Sn2SSe3 (P3m1) by r²SCAN+D3(BJ) → calculated largest spacing between adjacent energy levels near the Fermi level 0.904 eV, calculated occupied-unoccupied gap 0.904 eV
Ti₂Sn, (10-10) film, approximately 8 Å thick by r²SCAN → work function Φ 4.26 eV
Fe₂Pd₃Ni(100) (#12), d_slab = 11.8 Å by GGA-PBEsol → DOS within ~0.2 eV of EF 0.830 states/eV per atom, degree of spin polarisation around EF -61.44 %, maximum spin magnetic moment on a single atom 3.260 μ_B
Hf3Zr2V3N8 (R3m), C substituting for N (site 3 of 8), 12.5% C by DFT-LDA (remark: doubtful: the cell's symmetry or starting geometry may have kept it from a lower structure) → DOS within ~0.4 eV of EF 0.546 states/eV per atom
BaCuAsS₄ (#82), neutral As monovacancy, simulation box of 28 atoms by HSE → calculated largest spacing between adjacent energy levels near the Fermi level 1.365 eV, calculated occupied-unoccupied gap 0.541 eV, total magnetization of the cell 1 μ_B, maximum spin magnetic moment on a single atom 0.394 μ_B
BaCaPb (P4/nmm), (101) surface, 8.9 Å film by WC (remark: doubtful: the gap is so narrow that the bands may be crossed or inverted) → calculated lowest direct band-gap energy E_dir 0.229 eV
NaCaVO₄ (#63), Ti substitutional on vanadium, substituted fraction x = 1/4 by DFT-LDA (remark: doubtful: it includes the strain energy of another functional's geometry) → energy of substitution 1.50 eV
MgCuAs(112̄0) (#156), d_slab = 4.1 Å by HSE03 (remark: doubtful: it includes the strain energy of another functional's geometry) → surface formation energy 0.71 J/m2
Rb₂PdH₆ (#225), neutral Rb self-interstitial, simulation box of 36 atoms by vdW-DF-cx (remark: doubtful) → total magnetization of the cell 0.188 μ_B, maximum spin magnetic moment on a single atom 0.018 μ_B
Ga₅Al₂N₇ (#160) by DD-RSH-CAM (remark: doubtful: the k-mesh, or the interpolation on it, may be too coarse) → calculated largest spacing between adjacent energy levels near the Fermi level 4.980 eV, calculated occupied-unoccupied gap 4.980 eV
CeOsSi₃(100) (#107), d_slab = 10.4 Å by r²SCAN+rVV10 → calculated band gap 0.00 eV
Ba₂LaRuO₆ (#2), N substitutional on O (site 3 of 3), substituted fraction x = 1/24 by r²SCAN (remark: not the ground state) → total magnetization of the cell 9 μ_B